Task: estimate the scalar-relativistic r2SCAN result for a single gas-phase pair of neutral B and Tl atoms (lowest electronic state found, positive when Tl carries the partial positive charge).
Answer: dipole moment with the atoms 1.1 Å apart 0.89 D, dipole moment with the atoms 1.2 Å apart 1.24 D, dipole moment with the atoms 1.3 Å apart 1.47 D, dipole moment with the atoms 1.4 Å apart 1.62 D, dipole moment with the atoms 1.5 Å apart 1.70 D and dipole moment with the atoms 1.6 Å apart 1.76 D

Task: estimate the ωB97X-D3(BJ) result for gaseous Ni(CO)3.
Answer: dipole moment 0.00 D

Task: estimate the ωB97M-V without VV10//ωB97X-D3(BJ) result for gaseous SiMe3(iBu) (name: isobutyltrimethylsilane).
Answer: dipole moment 0.09 D

Task: estimate the PBE0-D3(BJ) result for gaseous [VI4]2 (remark: a ground state's spin is unsure).
Answer: dipole moment 0.00 D, HOMO level -7.15 eV, calculated ε_LUMO − ε_HOMO 2.53 eV, zero-point energy (ZPE) 17.7 kJ mol⁻¹, standard absolute molar entropy, 298 K 667 J/(mol K) and harmonic ν̃ of the most intense IR band 320 cm⁻¹

Task: estimate the ωB97M-V without VV10//ωB97X-D3(BJ) result for gaseous ZrHCl3 (name: trichlorohydridozirconium).
Answer: dipole moment 0.12 D

Q: What does scalar-relativistic r2SCAN give for a single gas-phase pair of neutral Ca and Ge atoms (lowest electronic state found, positive when Ge carries the partial positive charge)?
A: The dipole moment with the atoms 0.2 Å apart is 0.38 D, the dipole moment with the atoms 0.25 Å apart is -0.22 D, the dipole moment with the atoms 0.3 Å apart is -2.24 D, the dipole moment with the atoms 0.35 Å apart is -3.50 D, the dipole moment with the atoms 0.4 Å apart is -4.50 D and the dipole moment with the atoms 0.45 Å apart is -1.16 D.

Q: What does ωB97X-D3(BJ) give for gaseous Si(NH2)3(cyclo[NCHCHCHCH])?
A: The dipole moment is 2.73 D.

Q: What does scalar-relativistic r2SCAN give for an isolated pair of neutral Ca and Sb atoms (lowest electronic state found, positive if the Sb end is positive)?
A: The dipole moment with the atoms 0.25 Å apart is 1.04 D, the dipole moment with the atoms 0.3 Å apart is 2.76 D, the dipole moment with the atoms 0.35 Å apart is 1.69 D, the dipole moment with the atoms 0.4 Å apart is 2.02 D, the dipole moment with the atoms 0.45 Å apart is -3.61 D and the dipole moment with the atoms 0.5 Å apart is -4.79 D.

Q: What does PBE0-D3(BJ) give for gaseous SnMe3Br?
A: The dipole moment is 3.34 D, the HOMO level is -7.60 eV, the calculated ε_LUMO − ε_HOMO is 7.02 eV, the zero-point energy (ZPE) is 285.8 kJ mol⁻¹, the standard absolute molar entropy, 298 K is 415 J/(mol K) and the harmonic ν̃ of the most intense IR band is 792 cm⁻¹.

Q: What does scalar-relativistic r2SCAN give for a single gas-phase pair of neutral Na and Ni atoms (lowest electronic state found, positive when Ni carries the partial positive charge)?
A: The dipole moment with the atoms 0.15 Å apart is -3.22 D, the dipole moment with the atoms 0.2 Å apart is -2.99 D, the dipole moment with the atoms 0.25 Å apart is -2.71 D, the dipole moment with the atoms 0.3 Å apart is 1.17 D, the dipole moment with the atoms 0.35 Å apart is 1.17 D and the dipole moment with the atoms 0.4 Å apart is 1.16 D.

Task: estimate the scalar-relativistic r2SCAN result for a single gas-phase pair of neutral F and Cd atoms (lowest electronic state found, positive when Cd carries the partial positive charge).
Answer: dipole moment with the atoms 0.2 Å apart -1.64 D, dipole moment with the atoms 0.25 Å apart -1.09 D, dipole moment with the atoms 0.3 Å apart -1.38 D, dipole moment with the atoms 0.35 Å apart -2.87 D, dipole moment with the atoms 0.4 Å apart -3.14 D and dipole moment with the atoms 0.45 Å apart -1.52 D

Q: What does PBE0-D3(BJ) give for gaseous Pb(NEtMe)4?
A: The dipole moment is 1.00 D, the HOMO level is -5.68 eV, the calculated ε_LUMO − ε_HOMO is 4.28 eV, the zero-point energy (ZPE) is 1152.8 kJ mol⁻¹, the standard absolute molar entropy, 298 K is 714 J/(mol K) and the harmonic ν̃ of the most intense IR band is 2952 cm⁻¹.

Task: estimate the PBE0-D3(BJ) result for gaseous SeCl(OiPr).
Answer: dipole moment 2.26 D, HOMO level -6.58 eV, calculated ε_LUMO − ε_HOMO 4.68 eV, zero-point energy (ZPE) 261.3 kJ mol⁻¹, standard absolute molar entropy, 298 K 383 J/(mol K) and harmonic ν̃ of the most intense IR band 951 cm⁻¹

Task: estimate the ωB97X-D3(BJ) result for gaseous CH3N(CH3)SiH2SiH3.
Answer: dipole moment 1.26 D

Task: estimate the ωB97M-V without VV10//ωB97X-D3(BJ) result for gaseous TiCp(OH)3 (name: (cyclopentadienyl)trihydroxotitanium).
Answer: dipole moment 2.07 D

Task: estimate the PBE0-D3(BJ) result for gaseous SiCpMe3.
Answer: dipole moment 1.10 D, HOMO level -6.21 eV, calculated ε_LUMO − ε_HOMO 5.86 eV, zero-point energy (ZPE) 509.9 kJ mol⁻¹, standard absolute molar entropy, 298 K 437 J/(mol K) and harmonic ν̃ of the most intense IR band 856 cm⁻¹

Q: What does ωB97M-V without VV10//ωB97X-D3(BJ) give for gaseous OsH2 (name: osmium dihydride)?
A: The dipole moment is 1.92 D.

Q: What does PBE0-D3(BJ) give for gaseous MnCp2 (remark: a ground state's spin is unsure)?
A: The dipole moment is 0.30 D, the HOMO level is -5.21 eV, the calculated ε_LUMO − ε_HOMO is 4.19 eV, the zero-point energy (ZPE) is 437.1 kJ mol⁻¹, the standard absolute molar entropy, 298 K is 447 J/(mol K) and the harmonic ν̃ of the most intense IR band is 784 cm⁻¹.

Q: What does ωB97X-D3(BJ) give for gaseous Nb(CH3)3Cl2?
A: The dipole moment is 0.05 D.

Task: estimate the ωB97M-V without VV10//ωB97X-D3(BJ) result for gaseous InF3(PMe3) (name: trifluoro(trimethylphosphine)indium).
Answer: dipole moment 9.27 D

Task: estimate the scalar-relativistic r2SCAN result for an isolated pair of neutral Ni and Cs atoms (lowest electronic state found, positive if the Cs end is positive).
Answer: dipole moment with the atoms 2.2 Å apart 6.17 D

Task: estimate the PBE0-D3(BJ) result for gaseous Ir(C5Me5)(C2H4)2.
Answer: dipole moment 2.80 D, HOMO level -5.43 eV, calculated ε_LUMO − ε_HOMO 5.14 eV, zero-point energy (ZPE) 872.1 kJ mol⁻¹, standard absolute molar entropy, 298 K 577 J/(mol K) and harmonic ν̃ of the most intense IR band 3041 cm⁻¹

Q: What does ωB97X-D3(BJ) give for gaseous Mo(HCOO)Cp(CO)2?
A: The dipole moment is 3.62 D.

Q: What does ωB97X-D3(BJ) give for gaseous MoO(OSiH2OSiH2Cl)Cl3?
A: The dipole moment is 3.30 D.